First-principles data

crystal, space group, system, functional, result
intermetallic ZrAuTl, "F-43m, cubic", -, r2SCAN, density ρ 11.83 g/cc; decomposition energy ΔEd (compound minus competing phases) 42 meV/atom; cohesive energy 4.09 eV/atom
intermetallic Ni2Cu3Be4Ga, "P4/mmm, tetragonal", "(0 0 1) face, NM calculation", r2SCAN, E_surf 1.30 J m⁻²
Cu2Pd3O8, C2/m, -, "r2SCAN+U with the gap of HSE06, with independent particles", extinction coefficient k of the film at 248 nm 2.11; n_film(248 nm) 2.87
monoclinic barium bismuthate, "C2/m, monoclinic", "temperature: 900, bands: hse06, carriers: holes, doping: 19", "AMSET without the carriers' screening of phonons (r2SCAN's bands fitted to HSE06's, with spin-orbit coupling)", "AMSET hole drift mobility at T = 900 K 7 cm²/Vs; μh (AMSET, 900 K, second-best axis) 8 cm²/Vs; Fröhlich scattering fraction for holes in the impurity-free crystal at 900 K 89 %; Fröhlich scattering rate for holes in the pristine material at 900 K 387.3 per ps; AMSET carrier mobility at a p-type doping level of 10¹⁹ cm⁻³ and T = 900 K 7 cm²/Vs; electrical conductivity σ computed with AMSET for 10¹⁹ cm⁻³ hole doping at 900 K 14 S/cm"
intermetallic V2Mo3, "R-3m, rhombohedral", (12-35) face, r2SCAN, workfunction 4.02 eV
NiMgB8O14, "Amm2, orthorhombic", temperature: 300, r2SCAN+U, "4-phonon to total scattering rate ratio τ_4ph⁻¹/τ_tot⁻¹ for heat-carrying modes (phonon BTE, r2SCAN+U, 300 K) 2.7 %; phonon mean free path at 50% cumulative lattice thermal conductivity at room temperature (BTE, r2SCAN+U) 142.2 nm"
spinel Y2CaS4, -, (3 1 0) face, r2SCAN, E_surf 0.74 J m⁻²
KN3H, "P1, triclinic", -, HSE06, optical permittivity ε_opt 2.11; lowest zone-center optical phonon frequency 20 cm⁻¹; highest Γ-point phonon frequency including LO–TO splitting 3582 cm⁻¹
zinc titanium nitride (ZnTi6N4), "Cmcm, orthorhombic", -, r2SCAN, net magnetization 0.00 Bohr magnetons per atom
PbSnO3, P63mc, temperature: 300, "Boltzmann equation in PET-MAD, on a structure that the potential relaxed and DFT didn't", "Tr(κL)/3 at room temperature (BTE, ML interatomic potential) 5.71 W/(m·K); lattice thermal conductivity along the most conductive direction at room temperature from the Boltzmann transport equation with a machine-learned potential 11.77 W/(m·K); κL along the lowest-κ direction at room temperature (MLIP, BTE) 2.69 W/(m·K); κL anisotropy (max/min) at room temperature from the phonon BTE with an ML potential 4.38; Tr(κL)/3 of the isotope-pure crystal at room temperature from the phonon Boltzmann equation with an ML interatomic potential 5.81 W/(m·K); average phonon broadening relative to mode frequency at room temperature from the BTE with a machine-learning force field 3.04 %"
Cs2Mg3W4O16, I-42d, -, r2SCAN+U, net magnetization 0.00 Bohr magnetons per atom
copper titanate, "P-1, triclinic", -, r2SCAN+U, mean atomic volume 10.5 Å^3/atom
lithium cadmium antimonide (LiCdSb), "F-43m, cubic", -, r2SCAN+rVV10, bulk modulus B 44 GPa
lanthanum bismuth hafnium oxide (LaBiHf2O7), "P3121, trigonal", -, r2SCAN, heat of formation -3.25 eV/atom
beryllium selenate, "I-4, tetragonal", temperature: 300, r2SCAN, "largest principal value of the r2SCAN BTE lattice thermal conductivity tensor at room temperature 19.09 W/(m·K); direction-averaged phonon thermal conductivity of the isotopically pure crystal at room temperature from the Boltzmann transport equation with r2SCAN 17.82 W/(m·K); 4-phonon to total scattering rate ratio for heat-carrying modes (phonon BTE, r2SCAN, 300 K) 20.9 %; Λ at κ_cum/κL = 0.5 (r2SCAN phonon BTE, 300 K) 37.2 nm; r2SCAN-BTE κl ∥ a at room temperature 19.09 W/(m·K); κ_lat,b (300 K, BTE, r2SCAN) 19.09 W/(m·K)"
Sn3GeS4, "R3, rhombohedral", -, r2SCANh, static k value 14.8